Simulation summary

Calculations on Ca2FeTaO6 (P21/m) with r²SCAN+U yield an electron mass (at 4° from a) of 2.3 m_e and an electron mass (at 4° from the normal to the ab plane) of 15 m_e.

Calculations on RbEuI3 (Cmcm, #63) with r²SCAN+rVV10 yield an electron mass (along a) of 0.32 m_e, an electron mass (along b) of 0.81 m_e and an electron mass (along c) of 1.9 m_e.

Calculations on C15H17ClCuN2O2 (P-1, #2) with r²SCAN+rVV10 yield an electron mass (along b) of 26 m_e.

Calculations on AuPuBr4 (C2/c, #15) with r²SCAN+rVV10 yield an electron mass (along a) of 26 m_e.

With r²SCAN+rVV10, we obtain for C14H8O2 (P21/c, #14) an electron mass (along b) of 3.1 m_e, an electron mass (normal to the bc plane) of 14 m_e and an electron mass (along c) of 46 m_e.

Calculations on Na2HfSi2O7 (P-1, #2) with r²SCAN yield an electron mass (at 13° from [111]) of 0.48 m_e, an electron mass (at 18° from [1−11]) of 0.51 m_e and an electron mass (at 21° from [10−1]) of 0.55 m_e.

With r²SCAN, we obtain for Ca3(SO4)3·2H2O (C2, #5) an electron mass (along c) of 0.55 m_e, an electron mass (along b) of 0.58 m_e and an electron mass (along a) of 0.59 m_e.

Calculations on K2La2IrO7 (R-3c, #167) with r²SCAN yield an electron mass (in the ab plane) of 5.2 m_e.